The (001) surface of NbCuTe2 in P2_1/m, No. 11 (d_slab = 13.8 Å) was studied in HISS, where its work function φ equals 4.40 eV.
The (100) surface of TiPtPdAu in I-4m2, No. 119 (d_slab = 7.9 Å) was studied in r²SCAN+SOC, where its work function φ equals 4.72 eV.
The (001) surface of Fe8Al2Si in C2/m, No. 12 (d_slab = 15.8 Å) was studied in r²SCAN (remark: doubtful), where its work function φ equals 4.09 eV.
The (11-20) surface of Sc5C in R-3m (8.1 Å film) was studied in GGA-PBEsol, where its work function φ equals 3.13 eV.
The (100) surface of In3BiTe4 in I4/mmm, No. 139 (d_slab = 6.2 Å) was studied in r²SCAN (remark: doubtful), where its work function φ equals 4.26 eV.
Within HSE, the (010) surface of Sc6SeS5 in C2/m, No. 12 (d_slab = 16.5 Å) is found to have a work function φ of 2.65 eV.
The (001) surface of Nb3Ga2C in P4132 (3.5 Å film) was studied in r²SCAN, where its work function φ equals 3.83 eV.
The (101) surface of ZrMoN in P4/nmm, No. 129 (d_slab = 11.8 Å) was studied in optB88-vdW, where its work function φ equals 3.58 eV.
The (10-10) surface of Ba2Pt6GeAs in R-3m, No. 166 (d_slab = 7.7 Å) was studied in r²SCAN, where its work function φ equals 3.96 eV.
The (100) surface of Ti5WGe2Si2 in Cmmm, No. 65 (d_slab = 7.1 Å) was studied in rev-vdW-DF2, where its work function φ equals 4.05 eV.
The (010) surface of CoPt2Ge4 in C2/m, No. 12 (d_slab = 8.3 Å) was studied in r²SCAN, where its work function φ equals 4.59 eV.
Within optPBE-vdW, a Ta_W⁰ center (site 1 of 2) in a sheet of Ta2W2MoS10 (30-atom simulation cell) is found to have a work function φ of 5.94 eV.
The (100) surface of Mg3La2Pd2 in C2/m (9.6 Å film) was studied in HSE, where its work function φ equals 2.90 eV.
The (100) surface of Mg2ScZn in I4/mmm, No. 139 (d_slab = 9.0 Å) was studied in HSE, where its work function φ equals 3.64 eV.
A slab model of the (100) surface of SrPd4Si4 (roughly 8 angstroms thick, using the ordered phase's crystallographic axes, outermost palladium atoms replaced by copper) was studied in SG4, where its work function φ equals 4.18 eV.
Within r²SCAN, a slab model of the (0001) surface of MgGa2 (film thickness ~10 Å) is found to have a work function φ of 4.59 eV.
The (11-20) surface of ζ-Ti4N3 (d_slab = 7.4 Å) was studied in GGA-PBEsol, where its work function φ equals 3.07 eV.
Within rev-vdW-DF2, a slab model of the (110) surface of ScPtGaAl (roughly 12 angstroms thick, using the ordered phase's crystallographic axes, outermost scandium atoms replaced by lutetium) is found to have a work function φ of 3.27 eV.
Within rev-vdW-DF2, the (11-20) surface of Hf2GaC in R-3m, No. 166 (d_slab = 4.9 Å) is found to have a work function φ of 3.65 eV.
Within r²SCAN+SOC, the (010) surface of LaScC in Pmmn, No. 59 (d_slab = 9.2 Å) is found to have a work function φ of 2.67 eV.
The (0001) surface of Pt2In3 in P-3m1 (5.5 Å film) was studied in v2-sregTM (remark: doubtful), where its work function φ equals 4.30 eV.
The (111) surface of Sc6In2O in Fm-3m, No. 225 (d_slab = 10.3 Å) was studied in r²SCAN+D3(BJ), where its work function φ equals 3.90 eV.
The (11-20) surface of AuIn2SnBi in P3m1, No. 156 (d_slab = 4.5 Å) was studied in TM (remark: doubtful), where its work function φ equals 4.04 eV.
Within BEEF-vdW, the (10-10) surface of MnCuGa in P63/mmc (10.6 Å film) is found to have a work function φ of 4.82 eV.